Simulation summary

crystal & symmetry & case & theory & remark & result \\
\hline
Q³ α-cristobalite SiO$_{2}$(101) surface (4.9 SiOH nm⁻²) & - & band of the bend of OH bonded to Si (mixed with the motion of the slab's own bonds; the higher in wavenumber of 2 such; 2 modes per cell) at the reacting site before the step O-H* + SiMe3Cl → O-SiMe2Cl* + CH4, 1.6 nm² surface cell & r²SCAN+rVV10 & not checked against measurements & infrared band strength per cell for out-of-plane polarisation 11 km/mol \\
a regular Si-Si bond with added 2 F near the interface of SiO2 on Si(001) & - & 0.2 Å into the amorphous SiO2 from interface 2 & HISS & one site in one model; not checked against measurements & E(products) − E(reactants) for passivation by atom exchange with molecular F$_{2}$, with ε$_{F}$ at silicon midgap -7.70 eV; passivation reaction energy (negative if exothermic) from 2 HF, releasing H2 (Fermi level at mid-gap of Si) -1.62 eV \\
a-Si$_{3}$N$_{4}$ with 4.3 NH$_{2}$/nm² and 4.3 NH/nm² & - & reaction Ru(tmm)(CO)3 → Ru(tmm)(CO)2* + CO (Ru(tmm)(CO)3 = tricarbonyl(trimethylenemethane)ruthenium) at a full inhibitor layer of methanesulfonic acid (bound by MeSO3H + NH2* → CH3SO3* + NH3; 3.4 per nm²), surface cell area 1.16 nm² & ωB97M-V//r²SCAN+rVV10 & not checked against measurements; from a constrained structure, not a true saddle; its edge-sharing tetrahedra may be unusually reactive; one patch of a glass that a learned potential made; the slab has a lower form & E$_{TS}$ relative to the separated reactants 2.97 eV; surface reaction barrier starting from the adsorbed state 3.71 eV; E$_{TS}$(inhibited) − E$_{TS}$(uninhibited), each at its best site 2.12 eV \\
Al-doped rutile TiO$_{2}$ with 2 Al replacing Ti and 1 O vacancy per 16 formula units & - & lowest arrangement found, (101) film at 0% biaxial strain, space group Fmm2 & LDA & not checked against measurements; functionals give different space groups; for one orientation of the dopants & energy cost of straining the stress-free cell 0.0 meV per formula unit; mean in-plane stress (positive for tension) 0.0 GPa \\
isolated system of one neutral sulfur atom and one neutral tungsten atom & - & lowest electronic state found, relative to the separated-atom limit & scalar-relativistic r²SCAN & not checked against measurements & interaction potential at an internuclear distance of 0.25 Å 10916.7 eV; interaction potential at an internuclear distance of 0.3 Å 6951.3 eV; interaction potential at an internuclear distance of 0.35 Å 4648.6 eV; interaction potential at an internuclear distance of 0.4 Å 3222.8 eV; interaction potential at an internuclear distance of 0.45 Å 2275.4 eV; interaction potential at an internuclear distance of 0.5 Å 1631.7 eV \\
aqueous conversion of [ZrF(OH)(H2O)6]²⁺ (dodecahedral, singlet) to [ZrF(OH)(H2O)5]²⁺ (capped trigonal prismatic, singlet) & - & stoichiometry completed with H₂O(l) & ωB97M-V/SMD//B3LYP-D4 with 12 explicit outer waters and a learned potential's vibrations & not checked against measurements; unsure by about 10 kJ/mol & standard Gibbs energy difference (products − reactants) at 25 °C 5.0 kJ mol⁻¹ \\
wurtzite zinc(II) oxide & P6$_{3}$mc & Y substitutional on Zn, q = +1, defect density 1×10²⁰ cm⁻³, without phonon-carrier scattering & r²SCAN + T-matrix and Boltzmann transport & this method missed its lab check on dopants that give free carriers; the defect's scattering is probably a little low; the longest shear waves are probably too slow & average phonon-defect scattering rate at 0.5 THz 0.69 ns⁻¹; average phonon-defect scattering rate at 1 THz 12 ns⁻¹ \\
trigonal tantalum heminitride & P$\bar{3}$1m & Co interstitial migration & optB86b-vdW on r²SCAN geometries & not checked against measurements & migration barrier within the (001) plane 1.89 eV; migration barrier in all three dimensions 2.63 eV; solution energy at the highest saddle point, relative to bulk Co 5.22 eV \\